DFT results

crystal & symmetry & case & theory & remark & surface energy [J/m²] \\
\hline
(0001) mitrofanovite Pt$_3$Te$_4$ surface & - & - & r2SCAN+rVV10 & - & 0.3 \\
(011) CaGaP surface & Pnma & - & r2SCAN+rVV10 & - & 1.0 \\
(021) pseudowollastonite-type YSiO$_2$N surface & C2/c & - & r2SCAN & may be polar & 1.6 \\
(321) Cd$_8$Al$_8$BiSb$_7$Te$_8$ surface & P1 & - & r2SCAN & - & 0.4 \\
(01$\bar{1}$) Li$_4$Mn$_3$OF$_{11}$ surface & P1 & - & r2SCAN+U & - & 0.4 \\
(102) ordered HgSe$_{0.5}$S$_{0.5}$ surface & P$\bar{4}$m2 & - & r2SCAN & - & 0.2 \\
(4$\bar{3}$$\bar{1}$1) Zr$_3$Pd$_4$ surface & R$\bar{3}$ & - & r2SCAN+rVV10 & - & 2.0 \\
(100) ordered Mg$_{0.75}$Zn$_{0.25}$Se surface & Pmn2$_1$ & - & r2SCAN+rVV10 & - & 0.6 \\
RuIr5 & Cmmm & (111) surface & r2SCAN & - & 3.0 \\
(103) LiNi$_2$O$_4$ surface & Imma & - & r2SCAN & may be polar & 1.4 \\
(2$\bar{1}$$\bar{1}$3) LuMg$_2$SbO$_6$ surface & R3 & - & r2SCAN & - & 1.7 \\
Ca2Pt2Ga & C2/c & (111) surface & LDA & - & 1.2 \\